DFT results

crystal & symmetry & system & functional & remark & result \\
\hline
amorphous indium gallium oxide with an atomic In:Ga ratio of 1:2 & - & O atom (bonded to 1 In and 2 Ga; to 1 In and 3 Ga without the defect; 3.16 Å from the defect) at an O vacancy holding two H (charge +2; as one H on metal and a hydroxyl; the missing O was bonded to 2 Ga; nearest metals Ga at 1.8 Å, Ga at 2.0 Å, Ga at 2.7 Å, In at 3.3 Å and In at 3.5 Å) & DFT (r2SCAN) & not checked against measurements; a learned potential made the glass; without the cell's charged background, about 0.2 eV higher per unit of positive charge; with the core hole its sign may differ & initial-state O 1s core-level binding energy shift relative to the O average in the defect-free film 0.98 eV; O 1s binding energy shift without final-state effects, relative to the same atom in the absence of the defect 0.27 eV \\
titanium disilicide & Cmcm, no. 63 & argon trapped by the silicon vacancy, energetically preferred site on the silicon sublattice, argon adjacent to 4 Ti and 8 Si & DFT (r2SCAN) & - & nearest Ar–Ti separation 2.56 Å; nearest Ar–Si separation 2.73 Å; distance from Ar to the nearest ideal Si lattice site (vacant) 0.28 Å \\